{"formula": "indium at the sigma-3 (110) CSL twist boundary of body-centred cubic Mo", "case": "most favorable segregation site, 1 solute per 0.84 nm²", "xc": "r2SCAN", "r_min(In–Mo) measured from the solute [Å]": 2.74, "QTAIM charge of the In solute [e]": -0.10, "Voronoi volume of the In solute [Å^3]": 16.8}
{"formula": "Al2SeTe2 monolayer, α-In2Se3 structure, tellurium-aluminum-selenium-aluminum-tellurium from the bottom", "case": "in a form with sixfold metals and the middle anion off-centre, on its own relaxed lattice", "xc": "LDA", "remark": "not checked against measurements; the gap closes away from the polar form, so it's sensitive to the k-mesh", "energy measured from that of the polar configuration [meV per 5-atom cell]": 118.08}
{"formula": "HfZrO4", "sg": "P21", "case": "Be on Hf's site, an ordered alloy, with the pure elements as reservoirs", "xc": "r2SCAN with HSE06 band edges", "remark": "not checked against measurements", "E_form (E_F at midgap) [eV]": 5.67, "favored charge state for the Fermi level at the gap center [e]": -2}
{"formula": "Y–O bond cleavage in YCl2(H2O)-OY(OH)2(H2O) (a cluster model of Y2O3) by HCl in aqueous solution", "case": "extra explicit H2O: 3, etchant: 1 mol/L, preassociated, pathway: metal binds incoming ligand first", "xc": "ωB97M-V/SMD//B3LYP-D4", "remark": "this method missed its lab check; includes the metal's uptake of water; the metal may hold too few waters; forms with a further bridge, which can be much lower, were left out", "relative Gibbs energy ΔG of the intermediate (bond uncleaved, incoming non-water group bound to the metal, 25 °C, separated reactants as zero) [kJ/mol]": -158.3, "G(TS2) − G(separated reactants) for the Y–O bond-breaking step at 25 °C [kJ/mol]": -106.4, "free energy of the product complex with respect to the isolated reactants at 25 °C [kJ/mol]": -117.1}
{"formula": "the reaction SiH2Cl2* → SiHCl2* + H* on Si-terminated TaSi2(10-12) precovered with 15.7 F per nm²", "case": "1.53 nm² cell", "xc": "rev-vdW-DF2", "remark": "this method missed its lab check on clean surfaces' barriers; the layer has a lower arrangement that the search missed; the surface itself rearranges; counts from the reactant's rearranged layer; the search may have missed a lower arrangement of the layer; may include a further rebuilding of the surface; it binds differently on the clean surface", "transition-state energy relative to that on the clean surface, both referenced to the gas phase [eV]": 2.24}
{"formula": "intermediate in the aqueous cleavage of the Si-C bond of Si(OH)3-CH2Si(OH)3 (a cluster model of SiC or SiCO) by HF", "case": "3 further explicit waters, etchant at 1 mol/L, associative path; at this point: adduct", "xc": "B3LYP-D4/C-PCM", "Si(central)–C(leaving) bond length [Å]": 1.894, "new Si–F bond length [Å]": 1.790, "angle between the newly bound group and the leaving group at the reaction center [deg]": 92}
{"formula": "bare TiN(100)", "case": "one impact of a neutral 25 eV H atom, incident along the normal, aimed at a point 0.1 Å from the highest Ti atom, on a line that passes 0.10 Å from Ti 0.2 Å below the top and 0.10 Å from N 2.2 Å below the top, slab at 0 K, depths below the host's highest atom, negative above it", "xc": "r2SCAN molecular dynamics", "remark": "the pseudopotentials make the closest collision's repulsion too high; one trajectory, not a mean; leaves out the loss to the electrons, which may be larger", "distance between the projectile and the closest atom at time 0.1 fs [Å]": 2.84, "distance between the projectile and the closest atom at time 1 fs [Å]": 2.21, "distance between the projectile and the closest atom at time 1.9 fs [Å]": 1.58, "distance between the projectile and the closest atom at time 2.8 fs [Å]": 0.96, "distance between the projectile and the closest atom at time 3.5 fs [Å]": 0.72, "distance between the projectile and the closest atom at time 4.5 fs [Å]": 1.17}
{"formula": "β-Si3N4(0001) with 6.0 NH2 and 6.0 NH per nm²", "case": "band of the antisymmetric N-H stretch of weakly hydrogen-bonded NH2 bonded to Hf and Si (the lower in wavenumber of 2 such; one mode per cell) at the reacting site after the step N-H* + N-Hf(NH2)3* → (N)2Hf(NH2)2* + NH3 (earlier: HfCl4 binds at N-H and loses Cl as HCl, then NH3 replaces the grafted group's Cl with NH2, releasing HCl (three times)), 1.5 nm² cell", "xc": "r2SCAN+rVV10", "remark": "such values missed their lab check in r2SCAN+rVV10; the product may have lower forms", "harmonic frequency [cm-1]": 3498, "harmonic freq. (deuterated, H → D) [cm-1]": 2574}
{"formula": "Gd-substituted m-phase HfO2 (P21/c) with a Gd cation fraction of 6.25% and a compensating O-vacancy fraction of 1.56%", "case": "on a (111) polar-phase template at +1% epitaxial strain, in its own energetically favored orientation, one Hf30Gd2O63 quasirandom configuration", "xc": "HSE06 on r2SCAN+rVV10 geometries", "remark": "not checked against measurements; the monoclinic phase is strongly distorted", "energy above the polar Pca2_1 film [meV per formula unit]": 16.8}
{"formula": "dimerized Si(100)-(2×1) slab with one Si–OH and one Si–H bond per dimer (all Si–OH on the same side of the row)", "case": "band of the Si-O stretch of OH bonded to Si (one mode per cell) at the reacting site after the step O-H* + O-MoO2Cl* → (O)2MoO2* + HCl (earlier: MoO2Cl2 binds at O-H and loses Cl as HCl), A_cell = 1.2 nm²", "xc": "r2SCAN+rVV10", "remark": "not checked against measurements; the product may have lower forms", "IR intensity per cell from the dynamic dipole normal to the surface [km/mol]": 34}
{"formula": "amorphous indium gallium zinc oxide with an atomic ratio of In:Ga:Zn = 1:4:1", "case": "O atom (bonded to 2 In and 1 Ga at 1.89 to 2.16 Å), undefected host, quenched structure no. 4", "xc": "LAK on r2SCAN geometries", "remark": "such values missed their lab check; a learned potential made the glass", "NQCC C_Q for ¹⁷O [MHz]": 4.68}
{"formula": "rutile MgF2", "sg": "P42/mnm", "case": "interstitial Fe", "xc": "r2SCAN", "remark": "a lower state may be missing; the guest may have taken a host atom's site", "unpaired electron number in the q = -1 state": 3, "on-site magnetic moment of Fe in the -1 charge state, integrated over the PAW sphere [μB]": 2.94}
{"formula": "low-density a-InGaZnO4 (ρ = 4.75 g/cm³)", "case": "O atom (neighbours Ga at 1.85 Å (which has 4 O), Ga at 1.86 Å (4 O), Zn at 1.95 Å (3 O); 4.87 Å from the defect) at an O vacancy holding one H (charge 0; as H on metal; the missing O was bonded to 1 In and 3 Zn; nearest metals Zn at 1.8 Å, Zn at 1.9 Å, In at 2.1 Å, Zn at 2.3 Å and Zn at 3.4 Å)", "xc": "r2SCAN", "remark": "not checked against measurements; a learned potential made the glass; this form is never the stable one in HSE06", "isotropic component of the ¹⁷O hyperfine tensor [MHz]": -66.6, "principal ¹⁷O HFCC (smallest in magnitude) [MHz]": -57.4, "¹⁷O hyperfine principal value (intermediate in magnitude) [MHz]": -57.5, "largest-magnitude ¹⁷O A-tensor principal component [MHz]": -84.9}
{"formula": "amorphous In-Ga-Zn oxide (In:Ga:Zn = 3:2:1)", "case": "Ga atom (bonded to 4 O and 1 H; to 4 O without the defect; 1.78 Å from the defect) at an O vacancy holding two H (charge +2; as one H on metal and a hydroxyl; the missing O was bonded to 1 In, 1 Ga and 1 Zn; nearest metals Zn at 1.9 Å, Ga at 1.9 Å, In at 2.3 Å, Ga at 3.3 Å and In at 3.7 Å)", "xc": "HSE06 on r2SCAN geometries", "remark": "such values missed their lab check; a learned potential made the glass", "⁷¹Ga QCC (C_Q) [MHz]": 17.7}
{"formula": "conversion of [VO(H2O)5]²⁺ to dissolved [VO(C6H4O2)(H2O)3] in water with uptake of one C6H4O2²⁻ and loss of 2 H2O", "case": "ligand, in any protonation state: catecholate", "xc": "r2SCAN-D4/SMD//B3LYP-D4 with 12 explicit outer waters", "remark": "the same calculation in ωB97M-V/SMD missed its lab check; the method's mean absolute error on like measurements is 2.9 log units; a structure keeps a stray imaginary mode", "binding constant expressed as log10 K at 25 °C": 22.0}
{"formula": "cadmium-doped germanium (Fd-3m) with a substitutional dopant concentration of 6.8×10²⁰ cm⁻³ (1.56 at.%)", "case": "neutral dopants on a regular lattice, r2SCAN cell of the dopant-free crystal, SOC off, L valley used for the CBM", "xc": "HSE06 on r2SCAN geometries", "remark": "not checked against measurements; the band is ill-defined at some k-points", "spectral weight of the unfolded band at the Fermi surface [%]": 59, "site-projected band weight on Cd (Fermi surface) [%]": 8.9, "Fermi-surface band character from the original atom on the dopant site, before substitution [%]": 1.6}
{"formula": "m-phase ZrO2(010) film between TiN(001) contacts with 5.5 added oxygen atoms per square nanometer", "case": "interstitial C (1.3 Å outside the electrode's outer plane; nearest its centre are C at 0.0 Å, O at 1.3 Å and O at 1.3 Å) in a stack", "xc": "PBEsol on r2SCAN geometries", "remark": "atoms' shifts narrowly missed their lab check; one small model of the interface", "change in initial-state N 1s binding energy caused by the defect at one atom 3.3 Å from its centre [eV]": 0.06, "change in initial-state O 1s binding energy caused by the defect at one atom 3.3 Å from its centre [eV]": 0.18, "change in initial-state O 1s binding energy caused by the defect at one atom 3.4 Å from its centre [eV]": 0.15, "change in initial-state N 1s binding energy caused by the defect at one atom 3.4 Å from its centre [eV]": 0.19}
{"formula": "surface reaction Al(CH3)I2* → AlI2* + CH3* over Al-terminated D0_23-ZrAl3(110)", "xc": "harmonic transition-state theory on RPBE//rev-vdW-DF2", "log₁₀ of the forward rate constant k_f (s⁻¹) at 200 °C": 12.0, "log₁₀ of the forward rate constant k_f (s⁻¹) at 300 °C": 12.1, "log₁₀ of the forward rate constant k_f (s⁻¹) at 400 °C": 12.2, "log10 of the reverse reaction rate per site in s⁻¹ at unit coverages and 300 °C": 10.0, "reactive sticking coefficient at 300 °C (log10)": 0.0}
{"formula": "amorphous SiO2 with 4.1 OH per nm²", "case": "band of the Si-O stretch of OH bonded to Si (mixed with the antisymmetric Si-O stretch of O bonded to two Si; the lower in wavenumber of 2 such; 2 modes per cell) at the reacting site after the step O-H* + O-SiMe2(NMe2)* → (O)2SiMe2* + HNMe2 (earlier: SiMe2(NMe2)2 binds at O-H and loses NMe2 as HNMe2), 1.5 nm² cell", "xc": "PBEsol", "remark": "not checked against measurements; one small patch, and a learned potential made the glass; the product may have lower forms", "IR intensity per cell from the dynamic dipole normal to the surface [km/mol]": 70}
{"formula": "ligand-exchange pathway from W(CH3)6 + Zn(C2H5)2 to W(C2H5)(CH3)5 + Zn(C2H5)(CH3) in the gas phase", "xc": "PW6B95-D3(BJ)//ωB97X-D3(BJ)", "remark": "not checked against measurements", "singlet TS enthalpy at 298 K with respect to the isolated reactants (step 1 of 2) [kJ/mol]": -2.0}
{"formula": "F diffusion away from the bulk at the Si-terminated ZrSi2(021) surface", "case": "a, b, c with c < a < b, 1.6 atoms of F per nm², segregation from the most stable site ≤ 2.58 Å deep to the most stable surface site", "xc": "r2SCAN+rVV10 + harmonic transition-state theory on rescaled rev-vdW-DF2 geometries and vibrations", "remark": "not checked against measurements", "log₁₀ rate constant (s⁻¹) at 200 °C": 8.6, "log₁₀ rate constant (s⁻¹) at 300 °C": 9.3, "log₁₀ rate constant (s⁻¹) at 400 °C": 9.8}
{"formula": "sinoite (disilicon dinitride oxide)", "case": "P-on-Si substitution (P_Si), total spin moment of 0 μB in the -1 charge state and 1 μB in the -2 charge state", "xc": "DD-r2SCAN", "remark": "it has rearranged away from the named sites; one charge is never the lowest (negative U); one vibration describes it poorly; such barriers missed their lab check, and real ones can be far lower", "height of the crossing point above the initial-state minimum in the configuration coordinate diagram, electron capture at q = -1 [eV]": 0.40}
{"formula": "an N dangling bond (backed by two Si) with S in place of the N near the interface of Si3N4 on Si(001)", "case": "0.4 Å into the amorphous Si3N4 from interface 1", "xc": "HSE06", "remark": "one site in one model; the defect moves or rebonds away from this site; its depth differs with its charge; not checked against measurements", "passivation reaction energy (negative if exothermic) exchanging atoms with orthorhombic S8 and N2 molecules (Fermi level at mid-gap of Si) [eV]": 0.62}
{"formula": "individual W atom on the (0001) surface of Hf", "xc": "r2SCAN+rVV10", "remark": "this method missed its lab check on metal adatoms; functionals disagree on its spin; the slab's magnetism may be an artefact", "energy change on adsorbing an isolated atom on the surface (negative if bound) [eV]": -5.323}
{"formula": "heavily doped CdTe (F-43m) with 3.12% substitution of Cd by Al ([Al] = 4.5×10²⁰ cm⁻³)", "case": "neutral dopant repeated periodically, cell clamped at the dopant-free r2SCAN+rVV10 lattice, SO coupling ignored", "xc": "LAK on r2SCAN geometries", "remark": "the same calculation in HSE06 missed its lab check; the sampled k-points may miss some valleys", "height of the Fermi level above the valence band top [eV]": 2.335, "shift of the absorption edge to higher energy [eV]": 1.037, "electron optical effective mass [m0]": 0.368, "bare plasma frequency ω_p [eV]": 1.30}
{"formula": "gaseous Rh(MeCp)(CO)", "case": "name: carbonyl(methylcyclopentadienyl)rhodium", "xc": "binary-encounter-Bethe (BEB) theory on G0W0 levels//ωB97X-D3(BJ)", "remark": "not checked against measurements; a ground state's spin is unsure", "maximum total electron-impact ionization cross section [Å²]": 25.5, "electron energy at which the ionization cross section peaks [eV]": 74}
{"formula": "vanadium", "sg": "Im-3m", "case": "B_i migration, highest saddle point along the three-dimensional migration path, B with 8 V in its first coordination shell", "xc": "r2SCAN", "remark": "run without spin, though r2SCAN would give the crystal moments", "nearest B–V separation [Å]": 2.03, "shortest distance from B to any V site of the undistorted host lattice [Å]": 1.67, "jump length λ of the boron atom [Å]": 1.49}
{"formula": "reaction Ir(acac)3* → Ir(CH3C(O)CC(CH3)O)(acac)2* + H* on Ir(211) predosed with 5.5 CH3 per nm²", "case": "1.82 nm² cell, acac: acetylacetonate", "xc": "r2SCAN+rVV10//rev-vdW-DF2", "remark": "the same calculation in rev-vdW-DF2 missed its lab check on clean surfaces' barriers; any barrier to entering the layer is left out", "apparent activation barrier, referenced to the gas-phase reactant [eV]": -0.71}
{"formula": "hydroxylated monoclinic HfO2(001), with 7.6 bridging OH per nm²", "case": "F atom (in C4HF6; bonded to C; F-C 1.36 Å; one of 3 alike) of reacted hexafluorobutadiene (turned into C4HF6 (with H from the slab, on Hf and O)), coverage 0.95 per nm²", "xc": "r2SCAN ΔSCF on r2SCAN+rVV10 geometries", "remark": "its lab check passed, but had no case like this; other products may be lower", "BE(F 1s) relative to E_vac of the surface prior to adsorption (single-line experimental calibration) [eV]": 692.72}
{"formula": "cobalt", "sg": "Fm-3m", "case": "substitutional-interstitial Mn-N pair (Mn on the Co site), 108-atom host supercell", "xc": "RPBE on rescaled r2SCAN geometries", "remark": "not checked against measurements; the functionals find different magnetic states", "E_bind for the most energetically favourable geometry found (positive if bound) [eV]": 0.240}
{"formula": "C2H6 adsorption complex on clean Ti(0001)", "case": "associative (non-dissociative) adsorption at 0.84 nm⁻²", "xc": "rev-vdW-DF2", "remark": "the same calculation in r2SCAN+rVV10 missed its lab check; the program warned about an electronic state", "E_ad (negative values indicate attraction to the surface) [eV]": -0.34}
{"formula": "hexagonal lanthanum oxide", "sg": "P-3m1", "case": "C-on-O substitution (C_O), total spin moment of 2 μB in the 0 charge state and 1 μB in the -1 charge state", "xc": "HISS + one-dimensional multiphonon theory with HSE06 coupling", "remark": "the carrier changes its orbital on the way; such values missed their lab check badly, and real capture can be far faster", "electron trapping cross-section at room temperature, direct multiphonon mechanism, trap charge 0 before capture [cm²]": 1.5e-23}